At the r2SCAN+U level, MnB4O7 (Cmcm) shows a r.m.s. amplitude of vibration of oxygen parallel to the a axis at 298 K of 0.062 Å, an rms displacement of O along the b axis at 298 K of 0.061 Å and a 298 K rms displacement ⟨u_c²⟩^(1/2) of oxygen atoms of 0.060 Å. According to DFT (r2SCAN), Hg2P3Cl (C2/c) has a r.m.s. amplitude of vibration of mercury parallel to the a axis at 298 K of 0.121 Å, an rms displacement of Hg along the b axis at 298 K of 0.118 Å, a 298 K rms displacement ⟨u_c²⟩^(1/2) of mercury atoms of 0.142 Å, a r.m.s. amplitude of vibration of phosphorus parallel to the a axis at 298 K of 0.095 Å, an rms displacement of P along the b axis at 298 K of 0.096 Å and a 298 K rms displacement ⟨u_c²⟩^(1/2) of phosphorus atoms of 0.092 Å. According to r2SCAN+U, Co2B2O5 (P-1) has a r.m.s. amplitude of vibration of cobalt parallel to the a axis at 298 K of 0.077 Å, an rms displacement of Co along the b axis at 298 K of 0.075 Å, a 298 K rms displacement ⟨u_c²⟩^(1/2) of cobalt atoms of 0.075 Å, a r.m.s. amplitude of vibration of boron parallel to the a axis at 298 K of 0.081 Å, an rms displacement of B along the b axis at 298 K of 0.071 Å and a 298 K rms displacement ⟨u_c²⟩^(1/2) of boron atoms of 0.073 Å. At the DFT (r2SCAN) level, AgInSnS4 (Imma) shows a r.m.s. amplitude of vibration of silver parallel to the a axis at 298 K of 0.123 Å, an rms displacement of Ag along the b axis at 298 K of 0.150 Å, a 298 K rms displacement ⟨u_c²⟩^(1/2) of silver atoms of 0.134 Å, a r.m.s. amplitude of vibration of indium parallel to the a axis at 298 K of 0.112 Å, an rms displacement of In along the b axis at 298 K of 0.102 Å and a 298 K rms displacement ⟨u_c²⟩^(1/2) of indium atoms of 0.111 Å. According to DFT (r2SCAN), Hf2N2S (P63/mmc) has a 298 K rms displacement ⟨u_c²⟩^(1/2) of hafnium atoms of 0.058 Å, a square root of the mean-square displacement (MSD) of Hf along an axis normal to c at 298 K of 0.055 Å, a 298 K rms displacement ⟨u_c²⟩^(1/2) of nitrogen atoms of 0.065 Å, a square root of the mean-square displacement (MSD) of N along an axis normal to c at 298 K of 0.064 Å, a 298 K rms displacement ⟨u_c²⟩^(1/2) of sulfur atoms of 0.067 Å and a square root of the mean-square displacement (MSD) of S along an axis normal to c at 298 K of 0.069 Å. At the DFT (r2SCAN) level, LiSrAs (Pnma) shows a r.m.s. amplitude of vibration of arsenic parallel to the a axis at 298 K of 0.095 Å, an rms displacement of As along the b axis at 298 K of 0.086 Å and a 298 K rms displacement ⟨u_c²⟩^(1/2) of arsenic atoms of 0.102 Å. According to r2SCAN+rVV10, InSbTe2 (R3m) has a 298 K rms displacement ⟨u_c²⟩^(1/2) of indium atoms of 0.168 Å, a square root of the mean-square displacement (MSD) of In along an axis normal to c at 298 K of 0.165 Å, a 298 K rms displacement ⟨u_c²⟩^(1/2) of antimony atoms of 0.135 Å, a square root of the mean-square displacement (MSD) of Sb along an axis normal to c at 298 K of 0.130 Å, a 298 K rms displacement ⟨u_c²⟩^(1/2) of tellurium atoms of 0.132 Å and a square root of the mean-square displacement (MSD) of Te along an axis normal to c at 298 K of 0.126 Å. At the DFT (r2SCAN) level, ThAgPO (P4/nmm) shows a 298 K rms displacement ⟨u_c²⟩^(1/2) of oxygen atoms of 0.084 Å and a square root of the mean-square displacement (MSD) of O along an axis normal to c at 298 K of 0.075 Å. According to DFT (r2SCAN), Gd7YO12 (I212121) has a r.m.s. amplitude of vibration of oxygen parallel to the a axis at 298 K of 0.078 Å, an rms displacement of O along the b axis at 298 K of 0.078 Å and a 298 K rms displacement ⟨u_c²⟩^(1/2) of oxygen atoms of 0.078 Å. At the DFT (r2SCAN) level, Ba2Ta2O7 (Cmcm) shows a r.m.s. amplitude of vibration of barium parallel to the a axis at 298 K of 0.069 Å, an rms displacement of Ba along the b axis at 298 K of 0.108 Å, a 298 K rms displacement ⟨u_c²⟩^(1/2) of barium atoms of 0.084 Å, a r.m.s. amplitude of vibration of tantalum parallel to the a axis at 298 K of 0.058 Å, an rms displacement of Ta along the b axis at 298 K of 0.066 Å and a 298 K rms displacement ⟨u_c²⟩^(1/2) of tantalum atoms of 0.060 Å. At the r2SCAN+rVV10 level, Ba2Mn2Sb2O (P63/mmc) shows a 298 K rms displacement ⟨u_c²⟩^(1/2) of oxygen atoms of 0.089 Å and a square root of the mean-square displacement (MSD) of O along an axis normal to c at 298 K of 0.105 Å. At the r2SCAN+U level, KCr(SO4)2 (P-3) shows a 298 K rms displacement ⟨u_c²⟩^(1/2) of potassium atoms of 0.168 Å, a square root of the mean-square displacement (MSD) of K along an axis normal to c at 298 K of 0.140 Å, a 298 K rms displacement ⟨u_c²⟩^(1/2) of chromium atoms of 0.095 Å, a square root of the mean-square displacement (MSD) of Cr along an axis normal to c at 298 K of 0.069 Å, a 298 K rms displacement ⟨u_c²⟩^(1/2) of sulfur atoms of 0.092 Å and a square root of the mean-square displacement (MSD) of S along an axis normal to c at 298 K of 0.075 Å.